We ran DFT-HSE06 on an O_i center in ZnGaInO4 in P2/m, monoclinic (with its cations ordered, in its lowest form at each charge) (remark: not checked against measurements) and found that its lowest principal value of the elastic dipole (positive if it expands the crystal) (charge -2, Fermi level at the valence band top) is -0.4 eV, its middle principal value of the elastic dipole (positive if it expands the crystal) (charge -2, Fermi level at the valence band top) is 11.3 eV and its highest principal value of the elastic dipole (positive if it expands the crystal) (charge -2, Fermi level at the valence band top) is 16.1 eV. We ran DD-r2SCAN on Mg on Hf's site next to interstitial H in HfO2 in Pca21 (in its lowest form at each charge) (remark: not checked against measurements) and found that its lowest principal value of the elastic dipole (positive if it expands the crystal) (charge -1, Fermi level at the valence band top) is 0.3 eV, its middle principal value of the elastic dipole (positive if it expands the crystal) (charge -1, Fermi level at the valence band top) is 2.9 eV and its highest principal value of the elastic dipole (positive if it expands the crystal) (charge -1, Fermi level at the valence band top) is 5.4 eV. We ran DFT-r2SCAN on C on N's site in β-Si3N4 in P63/m (in its lowest form at each charge) (remark: the supercell may bias an open shell's anisotropy; not checked against measurements) and found that its lowest principal value of the elastic dipole (positive if it expands the crystal) (charge 0) is 0.8 eV, its middle principal value of the elastic dipole (positive if it expands the crystal) (charge 0) is 9.1 eV and its highest principal value of the elastic dipole (positive if it expands the crystal) (charge 0) is 9.1 eV. We ran DD-r2SCAN on N_O-V_O in ordered Hf0.5Zr0.5O2 in Pc, monoclinic (an ordered alloy, in its lowest form at each charge) (remark: not checked against measurements) and found that its lowest principal value of the elastic dipole (positive if it expands the crystal) (charge -1, Fermi level at the valence band top) is -1.3 eV, its middle principal value of the elastic dipole (positive if it expands the crystal) (charge -1, Fermi level at the valence band top) is 0.4 eV and its highest principal value of the elastic dipole (positive if it expands the crystal) (charge -1, Fermi level at the valence band top) is 4.9 eV. We ran DFT-PBEsol on Ga on Ru's site next to a vacancy of Ru in hcp Ru in P63/mmc (in the lowest form on its migration path) (remark: a rival form or path lies close; this method missed its lab check) and found that its lowest principal value of the elastic dipole (positive if it expands the crystal) is -8.1 eV, its middle principal value of the elastic dipole (positive if it expands the crystal) is -8.0 eV and its highest principal value of the elastic dipole (positive if it expands the crystal) is -3.9 eV. We ran DFT-r2SCAN on a Co_Cu center in theta-Al2Cu in I4/mcm, tetragonal (remark: not checked against measurements) and found that its lowest principal value of the elastic dipole (positive if it expands the crystal) is -3.6 eV, its middle principal value of the elastic dipole (positive if it expands the crystal) is -2.0 eV and its highest principal value of the elastic dipole (positive if it expands the crystal) is -2.0 eV. When a Re_Ta center in θ-TaN in P-6m2, hexagonal is calculated with DFT-r2SCAN (remark: not checked against measurements), the lowest principal value of the elastic dipole (positive if it expands the crystal) is -6.2 eV, the middle principal value of the elastic dipole (positive if it expands the crystal) is -4.4 eV and the highest principal value of the elastic dipole (positive if it expands the crystal) is -4.4 eV. When Al on Co's site next to a vacancy of Co in fluorite-type CoSi2 in Fm-3m (in the lowest form on its migration path) is calculated with RPBE (remark: a rival form or path lies close; not checked against measurements), the lowest principal value of the elastic dipole (positive if it expands the crystal) is 3.2 eV, the middle principal value of the elastic dipole (positive if it expands the crystal) is 7.0 eV and the highest principal value of the elastic dipole (positive if it expands the crystal) is 7.1 eV.